clean W(110) surface, reaction Hf(MeCp)2Me(OMe) → C14H19HfO* + H* (by C-H scission; Hf(MeCp)2Me(OMe) = methoxo(methyl)bis(methylcyclopentadienyl)hafnium) at a full inhibitor layer of butanethiol (bound by BuSH → C4H9* + S* + ½ H2; 2.7 per nm²), 1.48 nm² surface unit cell
functional: r2SCAN+rVV10
atoms-in-molecules (AIM) charge of the reacting W atom at the transition state: 0.40 e
atoms-in-molecules (AIM) charge of the reacting C atom at the transition state: 0.59 e
atoms-in-molecules (AIM) charge of the reacting H atom at the transition state: -0.30 e